Simulation summary

Cd$_{5}$S$_{2}$Se$_{2}$Te (R3m, #160) was studied in DFT-LDA, where its formation energy equals -0.5 eV/atom. Within optB88-vdW, Ca2CuO3 (Immm) is found to have a lowest optical phonon at the zone centre (negative if imaginary) of 125.2 cm⁻¹. Within DFT (PBEsol), ZnCu (P-6m2) is found to have a resistivity at 300 K of 4 μΩ cm. Experimentally, ZnCu (β, Pm-3m) has a resistivity of 4 μΩ cm (298 K, ordered, approximate, read from composition curve). Within HSE06 hybrid DFT, La2InGa (P4/mmm) is found to have a lowest optical phonon at the zone centre (negative if imaginary) of 75.87 cm⁻¹. Within HLE17, NaMnSb (P4/nmm, #129) (uniaxial [100] strain of -1.5%) is found to have a largest spin moment on one atom of 4.380 μB. Experimentally, unstrained NaMnSb (PbFCl type, P4/nmm) has an ordered moment of 4.08 μB (for Mn, extrapolated to 0 K). Within r2SCAN meta-GGA, Hf$_{4}$TaNbC$_{6}$ (C2/m, #12) is found to have a lowest optical phonon at the zone centre (negative if imaginary) of 104.5 cm⁻¹. VMo$_{2}$CrO$_{6}$ (R3, #146) (4 GPa) was studied in HSE06 hybrid DFT, where its density of states within about 0.2 eV of the Fermi level equals 0.273 states/eV per atom. Within GW (G₀W₀@r2SCAN), MgCdHg$_{2}$Se$_{4}$ (I-42m, #121) is found to have a calculated smallest direct gap of 1.097 eV. BSi$_{2}$As (I-42d, #122) (-1.5% biaxial strain parallel to (001)) was studied in DFT (PBEsol), where its volume equals 16 Å³/atom. La$_{4}$Mg$_{3}$Ga (R-3m, #166) was studied in r2SCAN meta-GGA, where its lowest optical phonon at the zone centre (negative if imaginary) equals 61.31 cm⁻¹. Within r2SCAN+D3(BJ), YBiO2I2 (P4mm) (+3% biaxial strain in the (001) plane) is found to have a volume of 25 Å³/atom. Within r2SCAN+rVV10, kesterite Cu2GeS4Zn (No. 82) (under biaxial strain of +1% in the (100) plane) is found to have an energy relative to the unstrained cell of 1.137 meV/atom and a mean in-plane stress, positive in tension of 0.995 GPa. Be$_{2}$SnGeAs$_{4}$ (I-4, #82) (-1% biaxial strain parallel to (001)) was studied in mBEEF, where its energy relative to the unstrained cell equals 1.921 meV/atom and its mean in-plane stress, positive in tension equals -1.421 GPa. stannite Ag$_{2}$CdGeSe$_{4}$ (I-42m, #121) was studied in PET-MAD-S 1.6 (machine-learned potential), where its elastic constant C44 equals 19.23 GPa, its Poisson's ratio (Hill average) equals 0.371, its longitudinal speed of sound in a polycrystal equals 3.460 km/s, its transverse speed of sound in a polycrystal equals 1.565 km/s and its elastic Debye temperature equals 176.4 K. ordered Sn$_{0.5}$Ge$_{0.25}$Si$_{0.25}$ (P3m1, #156) (+1.5% (11-20) biaxial strain, out-of-plane dimension fixed) was studied in DFT (PBEsol), where its density of states within about 0.2 eV of the Fermi level equals 0.270 states/eV per atom, its mean Fermi velocity equals 4.537 10⁵ m/s, its energy relative to the unstrained cell equals 4.733 meV/atom and its mean in-plane stress, positive in tension equals 1.788 GPa. Fe6ZnGe (P4/mmm) (+1.6% biaxial strain in the (001) plane) was studied in AM05, where its density of states within about 0.2 eV of the Fermi level equals 0.506 states/eV per atom, its spin polarisation near the Fermi level equals -36.87 % and its largest spin moment on one atom equals 2.468 μB.